Simulation summary

FeV2O6 (space group C2/m); r²SCAN+U; shear elastic modulus 38 GPa; tensile modulus 93 GPa
Zr3S (space group Cmcm); DFT (PBEsol); shear elastic modulus 58 GPa; tensile modulus 151 GPa
NaTa3O8 (space group Ibam); r2SCAN meta-GGA; shear elastic modulus 88 GPa; tensile modulus 232 GPa
Hf4RhHg (space group P4/mmm); r2SCAN meta-GGA; shear elastic modulus 57 GPa; tensile modulus 150 GPa
ScNiB4 (space group Pbam); r2SCAN meta-GGA; shear elastic modulus 156 GPa; tensile modulus 378 GPa
CuVO(SeO3)2 (space group P21/c); r²SCAN+U; shear elastic modulus 21 GPa; tensile modulus 52 GPa
Ge4TeS3 (space group P-1); r²SCAN+rVV10; shear elastic modulus 18 GPa; tensile modulus 44 GPa
GaAlSb2 (space group R3m); r²SCAN+rVV10; shear elastic modulus 33 GPa; tensile modulus 84 GPa